Simulation summary

We ran r²SCAN+U+rVV10 on monoclinic Na₂CuBr₄ (sodium copper bromide) in C2/m, No. 12 and found that its heat of formation is -1.18 eV per atom.
When SrPbTeO6 in P-31c is calculated with r2SCAN meta-GGA, the average net Bader charge per Sr atom is 1.72 e, the average net Bader charge per Pb atom is 2.16 e, the average net Bader charge per Te atom is 3.40 e and the average net Bader charge per O atom is -1.21 e.
We ran r2SCAN meta-GGA on tetragonal Ca₃Ti₂O₇ (calcium titanium oxide) in I4/mmm, No. 139 and found that its electron effective mass for density of states calculations is 1.5 mₑ, its conduction band effective density of states N_c at 300 K is 4.4e+19 cm⁻³, its energy separation to the next conduction band is 0.07 eV, its effective hole mass is 1.6 mₑ, its valence-band density-of-states effective mass is 2.8 mₑ and its effective DOS N_v (T = 300 K) is 1.1e+20 cm⁻³.
We ran r²SCAN+rVV10 on triclinic C₁₁H₈BrNO₃ in P1̄, No. 2 and found that its conduction-band effective mass is 8.10 mₑ.
We ran r2SCAN meta-GGA on orthorhombic Pd₃S (palladium sulfide) in Cmcm, No. 63 and found that its plasma energy ħω_p is 2.68 eV, its rms electron group velocity at E_F is 4.42 ×10⁵ m/s, its λ × ρ_0 is 33.8 ×10⁻¹⁶ Ω m², its lowest plasma frequency ω_p is 1.82 eV, its maximum Drude plasma frequency is 3.52 eV and its figure of merit ρλ along the optimal transport axis is 21.0 ×10⁻¹⁶ Ω m².
We ran r2SCAN meta-GGA on monoclinic La₃CuGe (lanthanum copper germanide) in C2/m, No. 12 and found that its absolute value of eQV_zz/h at the germanium nucleus is 11.9 MHz and its highest pure quadrupole resonance frequency of germanium is 1.94 MHz.
When triclinic CoSc₆Br₁₀ (cobalt scandium bromide) in P1̄, No. 2 is calculated with r²SCAN+rVV10 shifted to the HSE06 gap, the n(589 nm) at 3° from the a axis is 2.49, the refractive index at 589 nm in a direction 19° from the b axis is 2.75 and the refractive index at 589 nm at 31° to the c axis is 2.81.
When Cu6TaNbTe8 in P-4m2 is calculated with r²SCAN+rVV10, the average Bader volume of Cu is 15.9 Å^3, the average Bader volume of Ta is 16.3 Å^3, the average Bader volume of Nb is 15.8 Å^3 and the average Bader volume of Te is 35.4 Å^3.
When Y3InC in Pm-3m is calculated with r2SCAN meta-GGA, the average net Bader charge per Y atom is 1.60 e, the average net Bader charge per In atom is -2.40 e and the average net Bader charge per C atom is -2.40 e.
When orthorhombic CdVO₃Cl in Pnma, No. 62 is calculated with r2SCAN meta-GGA, the shear modulus is 23.8 GPa, the elastic modulus is 61.2 GPa, the Poisson's ratio ν is 0.29, the ρ_calc is 4.14 g/cm3, the bulk modulus (K) is 40.0 GPa and the universal anisotropy factor A_U is 1.7.
We ran r2SCAN meta-GGA on orthorhombic Sr₃Pd₄As₄ (strontium palladium arsenide) in Pmmm, No. 47 and found that its imaginary dielectric function ε_2 (interband only) at 3 eV is 8.3 and its imaginary dielectric function ε_2 (interband only) at 5 eV is 6.1.
We ran r2SCAN meta-GGA on orthorhombic Ca-Ni-Au compound Ca₂NiAu in Amm2, No. 38 and found that its zz component of the Ni electric-field-gradient tensor in its principal axis system is 1.44 ×10²¹ V/m², its quadrupole asymmetry parameter for nickel is 0.29, its absolute value of eQV_zz/h at the nickel nucleus is 5.63 MHz and its highest pure quadrupole resonance frequency of nickel is 2.85 MHz.